titanium monosilicide in Pnma by r²SCAN + defect scattering theory (remark: not checked against measurements; this defect holds the excess only below a site fraction of about 2e-07 at 400 °C; only the initial slope, as a whole at.% may add far less) -> ρ_0 per at.% excess Si (dilute limit, Ti vacancies) 230 uOhm cm
niobium disilicide in P6_222 by RPBE + defect scattering theory (remark: not checked against measurements; this defect holds the excess only below a site fraction of about 7e-04 at 400 °C) -> ρ_0 per at.% excess Si (dilute limit, Nb vacancies) 111 uOhm cm
titanium disilicide in Fddd, axes labelled so that c > b > a by RPBE + defect scattering theory (remark: not checked against measurements; this defect holds the excess only above a site fraction of about 7e-10 at 400 °C) -> residual resistivity per at.% excess Si in the dilute limit, with Si_Ti antisite defects 23.0 uOhm cm
diplatinum silicide in I4/mmm by PBEsol + defect scattering theory (remark: not checked against measurements; this defect holds the excess only below a site fraction of about 1e-04 at 400 °C; spin-orbit coupling would change it) -> ρ_0 per at.% excess Si (dilute limit, Pt vacancies) 20.1 uOhm cm
nickel monosilicide in Pnma by PBEsol + defect scattering theory (remark: not checked against measurements; this defect holds the excess only above a site fraction of about 2e-02 at 400 °C) -> residual resistivity per at.% excess Si in the dilute limit, with Si_Ni antisite defects 21.8 uOhm cm